EAM (force field) run on Ni4PdAg3 [Fmmm] finished: shear modulus (Hill average) = 37.00 GPa, Young's modulus (Hill average) = 101.6 GPa, highest zone-centre vibration of the computed cell = 232.5 cm⁻¹, energy of mixing from Pd5Ag3 and Ni5Ag3 in the Fmmm structure = 3.672 meV/atom, Poisson's ratio (Hill average) = 0.373, longitudinal speed of sound in a polycrystal = 4.331 km/s
PET-OMat-S (machine-learned potential) run on V7W6 [R-3m] finished: shear modulus (Hill average) = 87.33 GPa, Young's modulus (Hill average) = 232.8 GPa, elastic constant C11 = 353.5 GPa, elastic constant C12 = 170.2 GPa, elastic constant C13 = 170.4 GPa, elastic constant C33 = 358.8 GPa
MACE-MPA-0 (machine-learned potential) run on VZn5Pt3 [Imm2] finished: shear modulus (Hill average) = 51.75 GPa, Young's modulus (Hill average) = 138.9 GPa, highest zone-centre vibration of the computed cell = 226.3 cm⁻¹, Poisson's ratio (Hill average) = 0.342, longitudinal speed of sound in a polycrystal = 4.195 km/s, transverse speed of sound in a polycrystal = 2.057 km/s
MACE-MPA-0 (machine-learned potential) run on Zn3Al3Ga2 [R-3m] finished: shear modulus (Hill average) = 10.90 GPa, Young's modulus (Hill average) = 30.94 GPa, elastic constant C11 = 74.95 GPa, elastic constant C12 = 53.44 GPa, elastic constant C13 = 61.81 GPa, elastic constant C33 = 72.97 GPa
PET-OMAD-S (machine-learned potential) run on ordered Sr0.5Ca1.5RuGa [Cm] finished: shear modulus (Hill average) = 19.04 GPa, Young's modulus (Hill average) = 49.20 GPa, highest zone-centre vibration of the computed cell = 269.2 cm⁻¹, energy of mixing from Sr2RuGa and Ca2RuGa in the R3m structure = -1.016 meV/atom, Poisson's ratio (Hill average) = 0.292, longitudinal speed of sound in a polycrystal = 4.054 km/s
PET-OMat-S (machine-learned potential) run on InAlBP3 [Cm] finished: shear modulus (Hill average) = 52.16 GPa, Young's modulus (Hill average) = 130.9 GPa, Poisson's ratio (Hill average) = 0.255, longitudinal speed of sound in a polycrystal = 6.633 km/s, transverse speed of sound in a polycrystal = 3.806 km/s, elastic Debye temperature = 472.8 K
Stillinger-Weber (force field) run on Cd2HgSe2Te [Imm2] finished: shear modulus (Hill average) = 22.68 GPa, Young's modulus (Hill average) = 58.84 GPa, Poisson's ratio (Hill average) = 0.297, longitudinal speed of sound in a polycrystal = 3.446 km/s, transverse speed of sound in a polycrystal = 1.851 km/s, elastic Debye temperature = 198.6 K
DFT-r2SCAN run on HgAlGaTe2Se2 [P1] finished: shear modulus (Hill average) = 18.73 GPa, Young's modulus (Hill average) = 47.35 GPa, energy of mixing from HgGa2Te2Se2 and HgAl2Te2Se2 in the P1 structure = 2.535 meV/atom, Poisson's ratio (Hill average) = 0.264, longitudinal speed of sound in a polycrystal = 3.202 km/s, transverse speed of sound in a polycrystal = 1.814 km/s
DFT-PBEsol run on Pb6S5Te [P2/m] finished: shear modulus (Hill average) = 31.09 GPa, Young's modulus (Hill average) = 78.84 GPa, Poisson's ratio (Hill average) = 0.268, longitudinal speed of sound in a polycrystal = 3.529 km/s, transverse speed of sound in a polycrystal = 1.988 km/s, elastic Debye temperature = 219.7 K
PET-OMat-S (machine-learned potential) run on ordered LaTe0.75S0.25 [R-3m] finished: shear modulus (Hill average) = 26.06 GPa, Young's modulus (Hill average) = 67.96 GPa, elastic constant C11 = 89.44 GPa, elastic constant C12 = 32.86 GPa, elastic constant C13 = 49.19 GPa, elastic constant C33 = 79.69 GPa
PET-OMAD-S+D3(BJ) (machine-learned potential) run on Ca2MgAsBi [Cmc21] finished: shear modulus (Hill average) = 27.56 GPa, Young's modulus (Hill average) = 67.74 GPa, highest zone-centre vibration of the computed cell = 292.9 cm⁻¹, Poisson's ratio (Hill average) = 0.229, longitudinal speed of sound in a polycrystal = 3.998 km/s, transverse speed of sound in a polycrystal = 2.370 km/s
EAM (force field) run on FeCoPd4Ni5 [Cm] finished: shear modulus (Hill average) = 48.21 GPa, Young's modulus (Hill average) = 131.0 GPa, highest zone-centre vibration of the computed cell = 254.8 cm⁻¹, energy of mixing from Co2Pd4Ni5 and Fe2Pd4Ni5 in the C2/m structure = -0.332 meV/atom, Poisson's ratio (Hill average) = 0.359, longitudinal speed of sound in a polycrystal = 4.683 km/s
SevenNet-l3i5 (machine-learned potential) run on BaCaMn4Bi4 [Pm] (remark: not the ground state; doubtful: it relaxed to a cell whose proportions differ from the given one's by over 8%) finished: shear modulus (Hill average) = 11.08 GPa, Young's modulus (Hill average) = 29.11 GPa, highest zone-centre vibration of the computed cell = 186.4 cm⁻¹, energy of mixing from CaMn2Bi2 and BaMn2Bi2 in the P21/m structure = 14.73 meV/atom, Poisson's ratio (Hill average) = 0.313, longitudinal speed of sound in a polycrystal = 2.339 km/s
DFT-PBEsol run on wolframite-type MgMoO4 [P2/c] finished: shear modulus (Hill average) = 38.42 GPa, Young's modulus (Hill average) = 105.4 GPa, Poisson's ratio (Hill average) = 0.372
EAM (force field) run on TaMo6 [R-3] finished: shear modulus (Hill average) = 115.8 GPa, Young's modulus (Hill average) = 302.0 GPa, elastic constant C11 = 407.4 GPa, elastic constant C12 = 176.8 GPa, elastic constant C13 = 182.5 GPa, elastic constant C33 = 408.9 GPa
PET-OMAD-S (machine-learned potential) run on CaIrGaAl [C2/m] finished: shear modulus (Hill average) = 27.62 GPa, Young's modulus (Hill average) = 71.48 GPa, Poisson's ratio (Hill average) = 0.294, longitudinal speed of sound in a polycrystal = 3.639 km/s, transverse speed of sound in a polycrystal = 1.967 km/s, elastic Debye temperature = 244.4 K